First-principles data

1. 3L-WS2 in the AbA-BcB-AbA configuration, sites labeled bottom to top, uppercase for anions and lowercase for cations: optB86b-vdW (remark: not checked against measurements) interplanar spacing across the van der Waals gap between layers 1 and 2 from the bottom 3.070 Å, interplanar spacing across the van der Waals gap between layers 2 and 3 from the bottom 3.070 Å